First-principles data

PBE+D3(BJ) gives vanadium(III) chloride (R-3) a density of states N(E) averaged over approximately E_F ± 0.2 eV of 0.946 states/eV per atom, a spin polarization near E_F of 100 % and a maximum atom-resolved spin moment of 1.851 μB.